First-principles data

With TM, we obtain for the point defect Ta$_{\mathrm{Hf}}$ in Mo$_{3}$NbHf$_{2}$ (space group R$\bar{3}$m) (1 of 8 replaced) (remark: doubtful: it includes the strain energy of another functional's geometry) an energy of substitution of 0.38 eV.

With PBEsol, we obtain for Nb substituting for Hf in HfZrN2 (space group Pmmn) (1 in 8) an energy of substitution of 1.21 eV.

Calculations on the point defect Ge$_{\mathrm{As}}$ (6-fold site) in WAs$_{2}$ (space group C2/m) (1 of 24 replaced) with r2SCAN yield an energy of substitution of -0.08 eV.

Calculations on the point defect Mn$_{\mathrm{Pt}}$ (next to 3 Co, 7 Ni and 2 Pt) in Ni$_{4}$Pt$_{3}$Co$_{2}$ (space group C2/m) (1 of 12 replaced) with PBEsol yield an energy of substitution of 0.14 eV.

Calculations on the point defect Hf$_{\mathrm{Nb}}$ in ZnMoNb$_{2}$ (space group P4/mmm) (1 of 16 replaced) with LDA (remark: doubtful: it includes the strain energy of another functional's geometry) yield an energy of substitution of -0.43 eV.

Calculations on a vanadium substitutional on Ga in rock-salt GaN (space group Fm$\bar{3}$m) (1 of 16 replaced) with r2SCAN+D3(BJ)-ATM (remark: doubtful: the run may have ended in a false, metastable or unconverged electronic or spin state) yield an energy of substitution of -1.13 eV.

Calculations on the point defect Sn$_{\mathrm{Al}}$ (site 1 of 3) in Al$_{5}$Ag (space group P4/mmm) (1 of 20 replaced) with PBEsol yield an energy of substitution of 0.57 eV.

With vdW-DF2, we obtain for the point defect Au$_{\mathrm{Zn}}$ (site 2 of 2) in Zn$_{2}$CdS$_{3}$ (space group P6$_{3}$mc) (1 of 16 replaced) (remark: doubtful: it includes the strain energy of another functional's geometry) an energy of substitution of 2.70 eV.

Calculations on Cl substituting for S in Hf2TiSSe5 (space group P3m1) (1 in 4) with rVV10 yield an energy of substitution of 0.00 eV.

With rev-vdW-DF2, we obtain for Bi substituting for Ge (4-fold site) in Ba2AuIn4Ge3 (space group C222) (1 in 9) (remark: doubtful: it includes the strain energy of another functional's geometry) an energy of substitution of 0.19 eV.

Calculations on Au substituting for Zn in Ba2ZnO3 (space group C2/c) (1 in 4) with r2SCAN yield an energy of substitution of 3.75 eV.

Calculations on the point defect Sn$_{\mathrm{Pb}}$ in PbIn$_{2}$Cl$_{2}$Br$_{2}$ (space group P$\bar{1}$) (1 of 5 replaced) with PET-OMAD-S (machine-learned potential) (remark: doubtful: it includes the strain energy of another functional's geometry) yield an energy of substitution of 0.41 eV.